* (110)-oriented B2 YCu surface, film 7.4 angstroms in thickness: PBE surface energy per unit area 1.09 J/m^2